Calculated properties

At the r²SCAN level, Sc2CsSbO6 [R-3] shows a K0 of 54 GPa.
According to r2SCAN+U, MoO2 [Fm-3m] has a K0 of 289 GPa.
At the r²SCAN level, Fe2Ca5N4 [P4/ncc] shows a K0 of 68 GPa.
According to r²SCAN, BaCdOS [P63mc] has a K0 of 56 GPa.
At the r2SCAN+rVV10 level, Au3SbS3 [R3c] shows a K0 of 42 GPa.
At the r²SCAN level, TiNbRu2 [Pm-3m] shows a K0 of 240 GPa.
According to r²SCAN, Cu37Ga9Si6 [R3m] has a K0 of 150 GPa.
At the r²SCAN level, MnY2O5 [C2/m] shows a K0 of 152 GPa.
According to r²SCAN, Zn4Ni15As [P4/mmm] has a K0 of 196 GPa.
At the r2SCAN+rVV10 level, Cu6HfTaTe7I [Cm] shows a K0 of 35 GPa.
According to r²SCAN, G-phase Ni16Ti6Ge7 has a K0 of 197 GPa.
According to r²SCAN, Ga4BaO7 [C2/c] has a K0 of 96 GPa.
At the r²SCAN level, TaS2 [P63/mmc] shows a K0 of 40 GPa.
According to r2SCAN+rVV10, AuS [I41/a] has a K0 of 66 GPa.
At the r2SCAN+rVV10 level, CuZr2Hf3ScTe2 [Pnma] shows a K0 of 114 GPa.
At the r2SCAN+rVV10 level, Ca3Ge2Cl12 [C2/m] shows a K0 of 12 GPa.
According to r²SCAN, Ac2Ge2O7 [P21/c] has a K0 of 84 GPa.
According to r2SCAN+rVV10, Rb2Li2Mg3H3F7 [I4mm] has a K0 of 64 GPa.
At the r²SCAN level, CaBaSi [Pnma] shows a K0 of 33 GPa.
At the r2SCAN+rVV10 level, BiPbIn [P63mc] shows a K0 of 45 GPa.
According to r²SCAN, LiSrAsO4 [P63] has a K0 of 65 GPa.
According to r2SCAN+rVV10, As2O2S [P1] has a K0 of 18 GPa.
At the r2SCAN+rVV10 level, Hf4MgS8 [F-43m] shows a K0 of 67 GPa.
At the r²SCAN level, HgZnAsBr [Pna21] shows a K0 of 13 GPa.
At the r²SCAN level, K3Co4As4 [I-43m] shows a K0 of 47 GPa.
According to r²SCAN, Be2GeO4 [R-3] has a K0 of 175 GPa.
At the r2SCAN+rVV10 level, BiInLi2 [Fm-3m] shows a K0 of 35 GPa.
At the r²SCAN level, TaMnPbO5 [Pbam] shows a K0 of 112 GPa.
According to r²SCAN, LiSi2C2 [R-3m] has a K0 of 100 GPa.
At the GGA-PBEsol level, MnP-type IrSi [Pnma] shows a K0 of 233 GPa.
According to r²SCAN, Sr6Mg23Bi [Fm-3m] has a K0 of 30 GPa.
According to r²SCAN, Ti10O13N3 [Cm] has a K0 of 199 GPa.